triclinic Na2SbAsSeS3 (P1)
functional: r²SCAN+rVV10
bulk modulus B: 22 GPa